Calculations on Ga4As4H4IBr3 [Pm, no. 6] with r2SCAN+rVV10 yield a calculated Kane parameter Ep for the transition across the lowest direct bandgap of 0.88 eV.

With r2SCAN with the coupling to phonons, we obtain for Ti4N3 [Cmmm, no. 65] (spin-orbit: if heavy) a Sommerfeld coefficient γ (r2SCAN, SOC-corrected where applicable) of 12.49 mJ/(mol K²).

With r2SCAN+rVV10, we obtain for Tl2PdAs4Se6S2 [P-1, no. 2] a density ρ of 5.74 g/cm^3 and a crystal binding energy relative to isolated atoms of 3.16 eV atom⁻¹.

With DFT-HSE06, we obtain for Ba3SnS [Pnma, no. 62] a calculated band gap of 1.07 eV.